At the HSE06 level, Ti interstitial migration in C-type yttria (path: the lowest for long-range travel, charge +2) (remark: the supercell may bias an open shell's anisotropy; not checked against measurements) shows a lowest principal value of the saddle's elastic dipole less the ground state's orientation average (positive if it expands the crystal) of -5.9 eV, a middle principal value of the saddle's elastic dipole less the ground state's orientation average (positive if it expands the crystal) of 6.3 eV and a highest principal value of the saddle's elastic dipole less the ground state's orientation average (positive if it expands the crystal) of 10.3 eV.